Simulation summary

rev-vdW-DF2 run on the reaction BI3* → BI2* + I* on Mo(321) (remark: the saddle is mainly another motion than the bond's breaking; a reactant or product has no intact minimum; further bonds break past the saddle) finished: d(B–I) at the transition state for the bond being cleaved = 2.46 Å, abs(ν_imag) at the TS, rigid slab = 156 cm⁻¹, net Bader charge on the adsorbate in the activated complex = -0.75 e, zero-point energy correction to the forward activation energy = 0.00 eV